Computed values

r²SCAN run on hexagonal Zr (#194), vacancy-mediated Zn diffusion, on the Zr sublattice, in a pair with one Zr vacancy finished: magnetic moment of Zn (at the transition state) = 0 μB, relaxation volume (at the transition state) = -15.7 Å³, shortest Zn-Zr distance (at the transition state) = 2.76 Å